Simulation summary

Crystal  Space group  Case  Functional  Surface energy [J/m²]
Y3FeGe3 (001) surface  No. 12  -  r²SCAN  1.14
LaPt2Al2 (101) surface  No. 129  -  PBEsol  1.37
Y3Ni2Zn9 (100) surface  No. 71  non-spin-polarized  r²SCAN  1.34
HgCd2SeS2 (100) surface  No. 36  -  r2SCAN+rVV10  0.39
Cd7ZnIn16Br32 (22-1) surface  No. 12  -  r²SCAN  0.11
Rb3W2N5 (120) surface  No. 80  -  r²SCAN  0.98
Ag8Zn4Sc3NbF28 (010) surface  No. 1  -  r²SCAN  0.34
YPtAs (10-14) surface  No. 194  -  r2SCAN+rVV10  1.33